[r²SCAN+rVV10] a single W adatom on Ag(100): nearest-neighbour distance to Ag at the preferred adsorption site = 2.76 angstrom, adatom height at the lowest-energy site, relative to the outermost atom of the clean surface = 1.81 angstrom, Bader partial charge at the energetically preferred site = 0.28 e, adatom local spin magnetic moment, magnitude, by Hirshfeld analysis at the energetically most favorable site = 4.08 μB